a bilayer of ZrSSe (S-Zr-Se from the bottom) on ZrSe2 in AbC CaB stacking (sites lettered from the bottom, anions in capitals, strained to a common lattice) was studied in optB86b-vdW (remark: not checked against measurements; sensitive to the choice of valence shells), where its ΔE_stack vs. AbC AbC equals 82.29 meV per unit cell and its interlayer distance between facing atomic planes equals 3.514 Å. a bilayer of ZrSSe (Se-Zr-S from the bottom) on ZrSSe (S-Zr-Se from the bottom) with its upper layer shifted 5/6 of the cell's long diagonal from AbC CaB stacking (sites lettered from the bottom, anions in capitals, AbC AbC is at 1/3) was studied in r2SCAN+rVV10 (remark: not checked against measurements), where its ΔE_stack vs. AbC AbC equals 58.02 meV per unit cell and its interlayer distance between facing atomic planes equals 3.489 Å.